Calculated properties

- RuTa3 (Pm-3n, #223), Zr at the Ta position, substitution level 1/24: r²SCAN mean density of states in a window of roughly ±0.4 eV centred on E_F 0.609 states/eV per atom
- TiTa2Sr3O9 (P-3m1, #164), N at the O position (next to 2 Ta), with 3.7% nitrogen: r²SCAN lattice constant a 5.648 Å, lattice constant c 6.923 Å, mean distance between the dopant and its 2 nearest neighbours 1.968 Å, change in cell volume per atom -0.027 %
- Al2InScN4 (P3m1, #156), C at the N position (site 1 of 8), substitution level 1/32: LDA (remark: doubtful: it includes the strain energy of another functional's geometry) substitutional energy 4.10 eV
- SnCd2GeAs4 (P-42m, #111): PBEsol mean density of states in a window of roughly ±0.4 eV centred on E_F 0.199 states/eV per atom, alloy formation enthalpy from the P-4m2 parent compounds CdGeAs2 and CdSnAs2 1.823 meV atom⁻¹